When TaNiPt₆ (Fmmm) is calculated with r2SCAN, the Ta 5d partial density of states at the Fermi level per eV per Ta atom is 0.30, the Ni 3d partial density of states at the Fermi level per eV per Ni atom is 1.25 and the Pt 5d partial density of states at the Fermi level per eV per Pt atom is 0.56.